Simulation summary

Formula; Case; Method; Remark; Result
the reaction HCOOH* → HCO* + OH* on Pt(111); -; optB88-vdW//rev-vdW-DF2; the same calculation in rev-vdW-DF2 missed its lab check; "activation energy from the adsorbed reactant 0.84 eV; transition-state energy relative to the gas-phase reactant 0.20 eV"
reaction Ni(tmeda)Cl2* → Ni(tmeda)Cl* + Cl* on Ni/Si-terminated NiSi(111) precovered with 5.2 Cl per nm²; 1.54 nm² cell, tmeda: tetramethylethylenediamine; rev-vdW-DF2; "this method missed its lab check on clean surfaces' barriers; the layer rearranges into a higher form than its reference, and a lower one may exist; the search may have missed a lower arrangement of the layer"; activation energy from the adsorbed reactant 0.05 eV
reaction Mo((CH3)3CN)2Cl2* → Mo((CH3)3CN)Cl2* + (CH3)3CN* on Mo(110) precovered with 3.4 C2H5 per nm²; 1.75 nm² cell; optB88-vdW//rev-vdW-DF2; "the same calculation in rev-vdW-DF2 missed its lab check on clean surfaces' barriers; it may split as it lands"; activation energy from the adsorbed reactant 0.79 eV
H elimination from cyclo[CH(SiH₃)CHCHCHCH]* to cyclo[CH(SiH₂)CHCHCHCH]* + H* on HfSi(210) with Si termination (axes b < c < a); -; r2SCAN+rVV10//rev-vdW-DF2; "the same calculation in rev-vdW-DF2 missed its lab check; the saddle has no imaginary mode on a rigid slab"; "activation energy from the adsorbed reactant 0.27 eV; transition-state energy relative to the gas-phase reactant -1.81 eV"
CH₃CH(CH₃)OH(ad) → CH₃CH(CH₃)O(ad) + H(ad) on Cp/Ru(0001) (Cp precoverage 1.9 × 10¹⁴ cm⁻²); 1.59 nm² cell; RPBE//rev-vdW-DF2; the reactant is unbound in this method, so this means little; activation energy from the adsorbed reactant 0.69 eV
PF₂* dissociation to PF* + F* at the (100) surface of rhodium; -; RPBE//rev-vdW-DF2; -; activation energy from the adsorbed reactant 0.46 eV
Hf(NH₂)Br₃* → Hf(NH)Br₃* + H* on Hf/N-terminated HfN(100); -; optB88-vdW//rev-vdW-DF2; the same calculation in rev-vdW-DF2 missed its lab check; activation energy from the adsorbed reactant 1.36 eV
the reaction cyclo[CH(SiI)CHCHCHCH]* → cyclo[CH(Si)CHCHCHCH]* + I* on Co/Si-terminated CoSi2(110); -; RPBE//rev-vdW-DF2; the top lies below the separated reactants or products; activation energy from the adsorbed reactant -0.09 eV
reaction Mo(C6H6)2* → Mo(cyclo[CCHCHCHCHCH])(C6H6)* + H* on Si-terminated tetragonal MoSi2(112) precovered with 4.8 H per nm²; 1.65 nm² cell; RPBE//rev-vdW-DF2; the surface itself rearranges; activation energy from the adsorbed reactant 1.90 eV
the reaction Pt(CH3)2(CO)2* → Pt(CH3)(CO)2* + CH3* on Si-terminated PtSi(011) (axes b < a < c) precovered with 5.7 Cl per nm²; 1.58 nm² cell; r2SCAN+rVV10//rev-vdW-DF2; "the same calculation in rev-vdW-DF2 missed its lab check on clean surfaces' barriers; the surface itself rearranges"; activation energy from the adsorbed reactant 1.86 eV
SiH₃CH₃* dissociation into SiH₂CH₃* and H* on Si-terminated NbSi₂(10-12) with 5.2 preadsorbed I atoms per nm²; 1.53 nm² cell; RPBE//rev-vdW-DF2; "the surface itself rearranges; an adsorbed state may be short-lived; the layer rearranges into a higher form than its reference, and a lower one may exist; the reactant is unbound in this method, so this means little"; activation energy from the adsorbed reactant 0.25 eV
the reaction Ir(acac)(CO)2* → Ir(acac)(CO)* + CO* on Ir(211) precovered with 5.5 H per nm²; 1.82 nm² cell, acac: acetylacetonate; r2SCAN+rVV10//rev-vdW-DF2; "the same calculation in rev-vdW-DF2 missed its lab check on clean surfaces' barriers; an adsorbed state may be short-lived"; activation energy from the adsorbed reactant 0.00 eV
the reaction Ni(CH2CHCH2)(Cp)* → Ni(Cp)* + CH2CHCH2* on Al/Ni-terminated NiAl(110) precovered with 4.3 C2H5 per nm²; 0.94 nm² cell; RPBE//rev-vdW-DF2; "the layer rearranges into a higher form than its reference, and a lower one may exist; DFT didn't follow the whole path; the reactant is unbound in this method, so this means little"; activation energy from the adsorbed reactant 2.97 eV
Br atom transfer from adsorbed SiBr₃CH₃ to the Si-terminated Mo₅Si₃(110) surface, leaving SiBr₂CH₃*; -; r2SCAN+rVV10//rev-vdW-DF2; "the same calculation in rev-vdW-DF2 missed its lab check; an adsorbed state has a lower form, perhaps behind a barrier; DFT didn't follow the whole path"; activation energy from the adsorbed reactant 0.50 eV
the reaction Al(CH3)2Cl* → Al(CH3)2* + Cl* on Al-terminated θ-CuAl2(001) precovered with 8.2 Cl per nm²; 1.46 nm² cell; r2SCAN+rVV10//rev-vdW-DF2; "the same calculation in rev-vdW-DF2 missed its lab check on clean surfaces' barriers; the surface itself rearranges; the layer rearranges into a higher form than its reference, and a lower one may exist; only an estimate, as no saddle converged"; "activation energy from the adsorbed reactant 1.53 eV; transition-state energy relative to the gas-phase reactant 1.10 eV"
the reaction Al(CH3CH(CH2)CH3)F2* → Al(CH3CH(CH2)CH3)F* + F* on Al/Ru-terminated RuAl(110); -; rev-vdW-DF2; "this method missed its lab check; the top lies below the separated reactants or products"; "activation energy from the adsorbed reactant 0.42 eV; transition-state energy relative to the gas-phase reactant -1.48 eV"
H abstraction from adsorbed AlH2Cp, giving adsorbed AlHCp and adsorbed H, on Al/Rh-terminated RhAl(110); -; optB88-vdW//rev-vdW-DF2; "the same calculation in rev-vdW-DF2 missed its lab check; an adsorbate's ring lies on the surface, and has nearly left its metal"; activation energy from the adsorbed reactant 0.07 eV
the reaction AlH(Cp)* → Al(Cp)* + H* on Al-terminated D023-ZrAl3(110); -; r2SCAN+rVV10//rev-vdW-DF2; the same calculation in rev-vdW-DF2 missed its lab check; activation energy from the adsorbed reactant 0.16 eV
the reaction SiHN(CH3)2* → N(CH3)2* + SiH* on Si/Ti-terminated Ti5Si3(0001); -; RPBE//rev-vdW-DF2; the program warned about an electronic state; activation energy from the adsorbed reactant 0.98 eV
Ti(HI)(NH)I₃(a) → Ti(NH)I₃(a) + HI(a), TiN(100), N/Ti termination; -; RPBE//rev-vdW-DF2; the top lies below the separated reactants or products; activation energy from the adsorbed reactant -0.03 eV
SiBrI₂* dissociation into SiBrI* + I* on ScSi(010) (Sc/Si termination, c < a < b setting); -; rev-vdW-DF2; "this method missed its lab check; further bonds break past the saddle"; activation energy from the adsorbed reactant 0.03 eV
CO₂(ads) → CO(ads) + O(ads) on Si-terminated Mo₃Si(110) at an O precoverage of 17.0 nm⁻²; 1.35 nm² cell; optB88-vdW//rev-vdW-DF2; "the same calculation in rev-vdW-DF2 missed its lab check on clean surfaces' barriers; the surface itself rearranges; the layer rearranges into a lower form than its reference; an adsorbed state may be short-lived; the layer has a lower arrangement that the search missed; counts from the reactant's rearranged layer; the top may be too high, as its layer is in a higher form than the reactant's; the search may have missed a lower arrangement of the layer; may include a further rebuilding of the surface"; activation energy from the adsorbed reactant 1.65 eV